Computed values

Task: estimate the detailed balance with unit sticking on r2SCAN+rVV10//rev-vdW-DF2 result for Al-terminated Al3Ti(110) slab with adsorbed cyclo[CH2CH2CH2CH2CHCH] (remark: the same calculation in rev-vdW-DF2 missed its lab check on binding energies).
Answer: log10 of the desorption rate constant in s⁻¹ (200 °C) 10.3, log10 of the desorption rate constant in s⁻¹ (300 °C) 11.3 and log10 of the desorption rate constant in s⁻¹ (400 °C) 11.9

Task: estimate the detailed balance with unit sticking on RPBE//rev-vdW-DF2 result for BH3 adsorbed on W(110) (remark: the same calculation in rev-vdW-DF2 missed its lab check on binding energies).
Answer: log10 of the desorption rate constant in s⁻¹ (200 °C) -10.9, log10 of the desorption rate constant in s⁻¹ (300 °C) -6.1 and log10 of the desorption rate constant in s⁻¹ (400 °C) -2.7

Task: estimate the detailed balance with unit sticking on rev-vdW-DF2 result for adsorbed AlH2F on Al/Ni-terminated NiAl(110) (remark: this method missed its lab check on binding energies).
Answer: log10 of the desorption rate constant in s⁻¹ (200 °C) -3.4, log10 of the desorption rate constant in s⁻¹ (300 °C) 0.1 and log10 of the desorption rate constant in s⁻¹ (400 °C) 2.6

Q: What does detailed balance with unit sticking on optB88-vdW//rev-vdW-DF2 give for SiI2 adspecies on the Si-terminated (011) surface of PtSi (cell axes b < a < c) (remark: the same calculation in rev-vdW-DF2 missed its lab check on binding energies)?
A: The log10 of the desorption rate constant in s⁻¹ (200 °C) is -6.4, the log10 of the desorption rate constant in s⁻¹ (300 °C) is -2.3 and the log10 of the desorption rate constant in s⁻¹ (400 °C) is 0.5.

Task: estimate the detailed balance with unit sticking on rev-vdW-DF2 result for atomic F adsorbed on Rh(211) (remark: this method missed its lab check on binding energies).
Answer: log10 of the desorption rate constant in s⁻¹ (200 °C) -30.9, log10 of the desorption rate constant in s⁻¹ (300 °C) -23.0 and log10 of the desorption rate constant in s⁻¹ (400 °C) -17.5

Q: What does detailed balance with unit sticking on rev-vdW-DF2 give for Al(C2H5)3 on Al-terminated γ-TiAl(110) (remark: this method missed its lab check on binding energies; some starts fell apart, so it may be short-lived)?
A: The log10 of the desorption rate constant in s⁻¹ (200 °C) is 7.3, the log10 of the desorption rate constant in s⁻¹ (300 °C) is 9.3 and the log10 of the desorption rate constant in s⁻¹ (400 °C) is 10.7.

Q: What does detailed balance with unit sticking on optB88-vdW//rev-vdW-DF2 give for SiCl3N(CH3)2 on the Si-terminated (111) surface of CoSi2 (remark: the same calculation in rev-vdW-DF2 missed its lab check on binding energies)?
A: The log10 of the desorption rate constant in s⁻¹ (200 °C) is 10.1, the log10 of the desorption rate constant in s⁻¹ (300 °C) is 11.3 and the log10 of the desorption rate constant in s⁻¹ (400 °C) is 12.1.

Q: What does detailed balance with unit sticking on rev-vdW-DF2 give for Zn(C2H5)(dmap) adsorbed on Ni(111) (dmap: 1-dimethylamino-2-propoxide) (remark: this method missed its lab check on binding energies)?
A: The log10 of the desorption rate constant in s⁻¹ (200 °C) is -5.0, the log10 of the desorption rate constant in s⁻¹ (300 °C) is -0.8 and the log10 of the desorption rate constant in s⁻¹ (400 °C) is 2.0.